DFT results

compound & system & theory & remark & average net cation charge from Bader analysis in cation layer 7, counted from the face with positive bound charge [e] & average net cation charge from Bader analysis in cation layer 8, counted from the face with positive bound charge [e] \\
\hline
polar o-phase (Pca21) ZrO$_2$ (111) film with 8 layers of metal ions and vacuum on both sides & polar axis c, with 1 × (F⁻ added on the positive face and O replaced by F on the negative face) per 46 Å² cell & r²SCAN+rVV10 & not checked against measurements & 2.68 & 2.66 \\
polar o-phase (Pca21) HfO$_2$ (011) film with 8 layers of metal ions and vacuum on both sides & polar axis c, with 4 H2O taken up on each face per 37 Å² cell & r²SCAN+rVV10 & not checked against measurements & 2.66 & 2.68 \\
polar o-phase (Pca21) Hf$_{0.5}$Zr$_{0.5}$O$_2$ (011) film with 8 layers of metal ions and vacuum on both sides & polar axis c, Hf and Zr in alternate planes, with 1 × (O replaced by 2 Cl) on each face per 37 Å² cell, faces named by its polarization as cut & r²SCAN+rVV10 & not checked against measurements; the film left that phase as it relaxed, and what it became depends on the search & 2.67 & 2.59 \\